Simulation summary

Formula, Space group, Case, Theory, Average of the two in-plane principal stresses (tension taken as positive) [GPa]
In6N4PAs, P3m1, "+2% equibiaxial strain in (0001), other strain components zero", PBEsol, 3.898
Ba2BiTaO6, C2/m, +3% biaxial strain in the (010) plane, PBEsol, 6.323
Pd5PbAs (palladium lead arsenide), P4/mmm, "biaxial ε_∥ = -2.4%, (001) plane", LDA, -5.883
Mg3Pd4Ga2 intermetallic, P-3m1, "+2.4% equibiaxial strain in (0001), other strain components zero", r2SCAN+SOC, 5.884
Ba3SrCu4O8 (barium strontium copper oxide), Cm, "biaxial ε_∥ = +2%, (010) plane", PBEsol, 3.338
SrMg6Al2, P4/mmm, +1.5% biaxial strain in the (001) plane, PBEsol, 0.784
Sb2InSn, P4/mmm, "-3% equibiaxial strain in (001), other strain components zero", r2SCAN+D3(BJ), -6.047
Mn2Rh3Sb (manganese rhodium antimonide), P-3m1, "biaxial ε_∥ = +3%, (0001) plane", PBEsol, 9.732